formula & symmetry & case & theory & remark & result \\
\hline
SnNb3S6 & P63/mcm & r2SCAN structure & HSE06 + Boltzmann transport with a constant mean free path & not checked against measurements & orbital magnetoresistance with the field perpendicular to the current (three-axis average, field × mean free path = 100 T nm) 1.8 %; orbital magnetoresistance with the field perpendicular to the current (three-axis average, field × mean free path = 1000 T nm) 47 %; ordinary (orbital) longitudinal magnetoresistance averaged over three axes at a field–mean-free-path product of 100 T nm 0.17 %; ordinary (orbital) longitudinal magnetoresistance averaged over three axes at a field–mean-free-path product of 1000 T nm 0.88 % \\
amorphous SiO2 with 4.1 OH per nm² & - & (ethylcyclopentadienyl)(pyrrolyl)ruthenium adsorbed on a full inhibitor layer of acetic acid (bound by AcOH + OH* → C2H3O2* + H2O; 3.4 per nm²), 1.45 nm² cell & transition-state theory on optB88-vdW//r2SCAN+rVV10 & not checked against measurements; one patch of a glass that a learned potential made; the slab has a lower form; with estimated vibrations & Arrhenius activation energy for molecular desorption (250 °C) 0.86 eV; log10 of the first-order rate constant for molecular desorption in s⁻¹ at 150 °C 7.7; log10 of the first-order rate constant for molecular desorption in s⁻¹ at 250 °C 9.7; log10 of the first-order rate constant for molecular desorption in s⁻¹ at 350 °C 11.0 \\
MoOCl$_{4}$ + H$_{2}$O$_{2}$ → MoO(OOH)Cl$_{3}$ + HCl (gas-phase protonolysis) & - & - & ωB97X-D3(BJ) & - & length of the first reactant's molybdenum–chlorine bond undergoing reaction 2.27 Å; Mo-Cl Mayer BO (reacting bond, reactant 1) 1.09; Hirshfeld stockholder charge of the first reactant's molybdenum atom 0.82 e; length of the hydrogen–oxygen bond that reacts in the second reactant 0.97 Å; Mayer's bond order for the reacting hydrogen-oxygen bond in the second-listed reactant 0.98 \\
an isolated pair of neutral H and K atoms & - & lowest electronic state found, spin-unrestricted & scalar-relativistic r2SCAN & spin-contaminated, so the true ground state's may differ & number of unpaired electrons (n$_{α}$ − n$_{β}$) at r = 0.1 Å 0.00; number of unpaired electrons (n$_{α}$ − n$_{β}$) at r = 0.125 Å 0.00; number of unpaired electrons (n$_{α}$ − n$_{β}$) at r = 0.15 Å 0.00; number of unpaired electrons (n$_{α}$ − n$_{β}$) at r = 0.3 Å 0.00; number of unpaired electrons (n$_{α}$ − n$_{β}$) at r = 0.35 Å 0.00; number of unpaired electrons (n$_{α}$ − n$_{β}$) at r = 0.5 Å 0.00 \\